Computed values

formula & case & theory & remark & energy of the separated products relative to the separated reactants [eV] \\
\hline
amorphous SiO2 with 4.1 OH per nm² & reaction O-H* + MoCl5 → O-MoCl4* + HCl at a full inhibitor layer of (3-aminopropyl)triethoxysilane (bound by APTES + H* → SiC7H18NO2* + C2H6O; 1.4 per nm²), less one molecule per cell,, 1.45 nm² cell & HSE06-D3(BJ)//r2SCAN+rVV10 & not checked against measurements; one patch of a glass that a learned potential made; the separated products may be too high; the slab has a lower form & -0.64 \\